beta-Ga2O3, gallium-site mercury (HgGa) (4-fold site), 12.5% Hg by PBE+D3(BJ) => net spin moment of the cell 0.969 μB, largest spin moment on one atom 0.170 μB